With ωB97M-V//r2SCAN+rVV10 with a CCSD(T) cluster correction, we obtain for the reaction SiH4(g) + Cl* → H* + SiH3Cl(g) (exchange with a surface group; the two bonds swap partners) at a surface Si atom on Cl-covered Si(001)-2×1, strained by −1.5% in its plane (2.29 nm² surface cell) (remark: not checked against measurements; includes a rearrangement after desorption) a desorption energy of the gaseous product of -0.06 eV.